Simulation summary

- tetragonal BaCoLi2O4 [I-42m, tetragonal]: r2SCAN+U ⟨μ_spin(Co)⟩ including induced moments 5 Bohr magnetons
- monoclinic Cs2I4InTl [P2/m, monoclinic]: r2SCAN+SOC VB spin splitting 0.00 meV, valence-band linear Rashba/Dresselhaus spin-splitting coefficient 0.00 eV Å, spin splitting of the conduction band 0.00 meV, coefficient α of the linear-in-k spin splitting in the conduction band 0.00 eV Å